Calculated properties

formula, symmetry, system, theory, remark, surface energy [J/m2], measured
Ba2AuP (11-20), R-3m, film 9.3 angstroms in thickness, MACE-MPA-0 (machine-learned potential), -, 0.53, -
MgCd2Sn2Se5 (11-20), R3m, film 6.1 angstroms in thickness, DFT-PBEsol, -, 0.58, -
TaNiGa (11-20), P-6m2, film 10.3 angstroms in thickness, DFT (r2SCAN), -, 2.28, -
LiLaSn2 (001), Cmcm, film 11.3 angstroms in thickness, hybrid DFT (HSE06), doubtful: it includes the strain energy of another functional's geometry, 0.70, -
FeCo2Ni2 (10-11), R-3m, film 4.2 angstroms in thickness, DFT (r2SCAN), -, 2.52, -
Al4P2AsSb (11-20), P3m1, film 6.0 angstroms in thickness, DFT-PBEsol, -, 0.72, -
SrY4In5 (110), P4/mmm, film 10.6 angstroms in thickness, hybrid DFT (HSE06), doubtful: it includes the strain energy of another functional's geometry, 0.81, -
Zr2NiSi2 (010), C2/m, film 5.8 angstroms in thickness, PET-OMat-S (machine-learned potential), -, 2.18, -
HfMnIrRh (110), F-43m, film 4.4 angstroms in thickness, MACE-MPA-0 (machine-learned potential), -, 1.73, -
CaGeSeO6 (11-20), P312, film 7.3 angstroms in thickness, MACE-MPA-0 (machine-learned potential), -, 0.92, -
Al2Ge2O7 (010), P21/c, film 4.8 angstroms in thickness, DFT (r2SCAN), -, 0.74, -
V2Cr2GaSe8 (110), Imm2, film 5.0 angstroms in thickness, DFT (r2SCAN), -, 0.31, -
VW (001), Imma, film 8.7 angstroms in thickness, DFT-PBEsol, -, 3.20, -
Ni3Cu, Imm2, "(100) surface, 7.4 Å film", hybrid DFT (HSE06), doubtful: it includes the strain energy of another functional's geometry, 1.50, -
Sc3CoZn2 (110), P4/mmm, film 4.5 angstroms in thickness, SevenNet-0 (machine-learned potential), -, 1.11, -
Sr2P2O7 (distrontium diphosphate), C2/m, "(110) surface, film 5.7 angstroms in thickness", r²SCAN+D3(BJ)-ATM, -, 0.80, -
Hg3STe2 (100), Imm2, film 6.7 angstroms in thickness, hybrid DFT (HSE06), doubtful: it includes the strain energy of another functional's geometry, 0.15, -
Y2AuAg3 (110), P4mm, film 10.4 angstroms in thickness, DFT (r2SCAN), -, 1.03, -
ScRhPtSn, I-4m2, "(100) surface, 8.4 Å film", DFT-PBEsol, -, 1.58, -
Sc5SbSe5, C2/m, "(100) surface, 11.5 Å film", MACE-MPA-0 (machine-learned potential), -, 1.05, -
W3Si4 (100), I4/mmm, film 4.8 angstroms in thickness, PET-MAD-S 1.6 (machine-learned potential), -, 2.98, -
TiTa2Mo (010), Immm, film 9.2 angstroms in thickness, EAM (force field), -, 1.88, -
α-cristobalite SiO2, P41212, "(101) surface, 8.2 Å film", DFT-PBEsol, -, 0.99, "SiO2 (amorphous): mean surface energy 0.259 J/m² (296 K, heat of solution)"
LaAlWO6 (11-20), P312, film 5.1 angstroms in thickness, hybrid DFT (HSE06), -, 0.89, -